{"formula": "cubic Sr2Si", "sg": "Fm-3m", "xc": "r²SCAN+D3(BJ)", "polycrystalline Poisson's ratio ν (Hill average)": 0.244, "longitudinal sound velocity v_l (polycrystalline) [km/s]": 4.388, "polycrystalline shear wave velocity [km/s]": 2.551, "elastic Debye temperature θ_D [K]": 254.3}
{"formula": "TlCsF3", "sg": "Pm-3m, cubic", "xc": "PBE", "polycrystalline Poisson's ratio ν (Hill average)": 0.333, "longitudinal sound velocity v_l (polycrystalline) [km/s]": 3.243, "polycrystalline shear wave velocity [km/s]": 1.622, "elastic Debye temperature θ_D [K]": 193.3}